1. amorphous InGaZnO4, O atom (bonded to 2 In and 2 Ga; 3.00 Å from the defect) at an O vacancy (charge 0; the missing O was bonded to 1 In, 1 Ga and 1 Zn; nearest metals In at 1.4 Å, Ga at 1.6 Å, Zn at 2.3 Å, Zn at 2.8 Å and Zn at 3.0 Å): r2SCAN (remark: such values missed their lab check; a learned potential made the glass) NQCC C_Q for ¹⁷O 2.27 MHz, quadrupolar asymmetry 0.39